Computed values

Crystal	Space group	Case	Functional	Lateral strain in the [010] direction at 0.8% axial compression [%]	Lateral strain in the [010] direction at 2% axial compression [%]	Lateral strain in the [010] direction at 4% axial compression [%]	Lateral strain in the [010] direction at 6% axial compression [%]	Lateral strain in the [010] direction at 8% axial compression [%]	Lateral strain in the [010] direction at 10% axial compression [%]
TaAl3	#139	D0₂₂, compression along [100] with every stress except the axial one relaxed	r2SCAN	0.3	0.7	1.5	2.3	3.4	4.6